| formula | symmetry | method | remark | net magnetization [μB/atom] | experiment |
|---|---|---|---|---|---|
| F6MnNi | R-3 | r2SCAN+U+rVV10 | - | 0.6 | saturation moment per atom = 0.569 μB (LiSbF6 type, 4.2 K, magnetization vs 1/H) |
| rhenium pentachloride (ReCl5) | I4/m | r2SCAN+rVV10 | - | 0.0 | - |
| BCsLi2P2 | I4/mmm | DFT (r2SCAN) | - | 0.0 | - |
| cubic BaO3V | - | r2SCAN+U+rVV10 | - | 0.2 | - |
| Co3CuGaSe5 | C222 | DFT (r2SCAN) | - | 0.0 | - |
| rhodium oxyhydroxide (RhO(OH)) | Pmn21 | optB86b-vdW | - | 0.0 | - |
| ordered W0.5Mo0.5Pt | P4/mmm | DFT (r2SCAN) | - | 0.0 | - |
| Ca2I2Se | R-3m | r2SCAN+rVV10 | - | 0.0 | - |
| CoF6Na | R-3m | r2SCAN+U | - | 0.0 | - |
| inverse trirutile Cr2O6W | P42/mnm | DFT (r2SCAN) | - | 0.0 | - |
| silicon (Si) | P2/m | DFT (r2SCAN) | - | 0.0 | - |
| CdLa4O6S2Zn | I-4m2 | DFT (r2SCAN) | - | 0.0 | - |
| GeKO5Ru | C2/c | DFT (r2SCAN) | - | 0.0 | - |
| Gd3NO3 | Cmcm | DFT (r2SCAN) | - | 1.0 | - |
| Eu3S2F4 | I4/mmm | DFT (r2SCAN) | - | 2.1 | - |
| SrPt(CN)4 | I41/a | DFT (r2SCAN) | - | 0.0 | - |
| Fe2V | I4/mmm | DFT-PBE | - | 1.1 | - |
| AgBBeO3 | P21 | r2SCAN+rVV10 | - | 0.0 | - |
| CuNTi2 | P63/mmc | r2SCAN+rVV10 | - | 0.0 | - |
| F3HLi2 | R-3m | DFT-PBE | - | 0.0 | - |
| K2CuCoF6 | P42/mcm | r2SCAN+U | - | 0.2 | - |
| GeN2Sr | P21/c | DFT (r2SCAN) | - | 0.0 | - |
| Co2TaTe2W | R3m | r2SCAN+rVV10 | the magnetic order is undecided | 0.2 | - |
| cobalt(III) phosphate (CoPO4) | P3121 | DFT (r2SCAN) | - | 0.0 | - |